First-principles data

According to GGA-PBEsol, intermetallic FeCo₄Ni₃ [P-4m2] (remark: doubtful) has a density of states within about 0.2 eV of the Fermi level of 1.706 states/eV per atom, a spin polarisation near the Fermi level of -16.42 % and a largest spin moment on one atom of 1.766 μB. At the GGA-PBE level, TaWS₄ (tantalum tungsten sulfide) [P-6m2] shows a density of states within about 0.2 eV of the Fermi level of 0.382 states/eV per atom.